Computed values

| Formula | Symmetry | Method | Remark | ΔE_f [eV/atom] |
|---|---|---|---|---|
| TiZn7 | Fm-3m, no. 225 | SevenNet-0 (machine-learned potential) | - | -0.1 |
| BaAu3Ga | I4mm | PBEsol+D3(BJ) | doubtful: it includes the strain energy of another functional's geometry | -0.5 |